{"compound": "m-hafnium dioxide", "system": "Sr–Nb defect pair (Sr_{Hf}–Nb_{Hf}), charge -2, spin 1/2, about C1 symmetry, nucleus: Nb with 7 O at 1.93 to 2.32 Å, part of the defect and with the most spin", "method": "r2SCAN on HSE06 geometries", "remark": "transition-metal guests' couplings missed their lab check; much of the isotropic part may be the PAW potential's error; the PAW potential put a test molecule's isotropic part far off; the orbital term is left out, and may be large; in a test radical the isotropic part was over 25% off the all-electron value", "A_iso(⁹³Nb) [MHz]": -280}
{"compound": "magnesium monoxide", "space_group": "#225", "system": "substitutional Nb impurity at the Mg site (Nb_{Mg}), charge 0, spin 3/2, about Oh symmetry, nucleus: Nb with 6 O at 2.21 Å, part of the defect and with the most spin", "method": "DD-PBE0 on HSE06 geometries", "remark": "transition-metal guests' couplings missed their lab check; much of the isotropic part may be the PAW potential's error; the PAW potential put a test molecule's isotropic part far off; the orbital term is left out, and may be large", "A_iso(⁹³Nb) [MHz]": -275}